First-principles data

| formula | system | functional | remark | result |
|---|---|---|---|---|
| decomposition of CHNH2* into CNH2* and H* over the Mo/Si-terminated (110) facet of MoSi2 in its tetragonal phase | - | harmonic transition-state theory on optB88-vdW//rev-vdW-DF2 | the same calculation in rev-vdW-DF2 missed its lab check on barriers | log10 of the forward rate constant in s⁻¹ (200 °C) 9.0; log10 of the forward rate constant in s⁻¹ (300 °C) 9.7; log10 of the forward rate constant in s⁻¹ (400 °C) 10.2; log10 of the backward rate constant in s⁻¹ (300 °C, per site at unit coverages) 5.8 |
| CH3CHCH(a) → CH3CCH(a) + H(a) on the Al-terminated (10-11) face of Ni2Al3 | - | harmonic transition-state theory on rev-vdW-DF2 | this method missed its lab check on barriers | log10 of the forward rate constant in s⁻¹ (200 °C) 8.6; log10 of the forward rate constant in s⁻¹ (300 °C) 9.4; log10 of the forward rate constant in s⁻¹ (400 °C) 9.9; log10 of the backward rate constant in s⁻¹ (300 °C, per site at unit coverages) 5.3 |
| reaction Rh(C2H4)2(Cp)* → Rh(C2H4)2* + (Cp)* on Rh(211) precovered with 7.3 CO per nm² | supercell area of 1.78 nm² | harmonic transition-state theory on r2SCAN+rVV10//rev-vdW-DF2 | the same calculation in rev-vdW-DF2 missed its lab check on clean surfaces' barriers; an adsorbate's ring lies on the surface, and has nearly left its metal; an adsorbed state may be short-lived; only an estimate, as no saddle converged; the slab's lower magnetic state isn't used; may be too fast, as any rise to the separated fragments isn't counted | log10 of the forward rate constant in s⁻¹ (200 °C) 13.0; log10 of the forward rate constant in s⁻¹ (300 °C) 13.1; log10 of the forward rate constant in s⁻¹ (400 °C) 13.1 |
| CF dissociation (CF* → C* + F*) on Ru(0001) with atomic oxygen preadsorbed at 3.9 nm⁻² | supercell area of 1.02 nm² | harmonic transition-state theory on RPBE//rev-vdW-DF2 | - | log10 of the forward rate constant in s⁻¹ (200 °C) 0.3; log10 of the forward rate constant in s⁻¹ (300 °C) 2.5; log10 of the forward rate constant in s⁻¹ (400 °C) 4.1; log10 of the backward rate constant in s⁻¹ (300 °C, per site at unit coverages) 2.2 |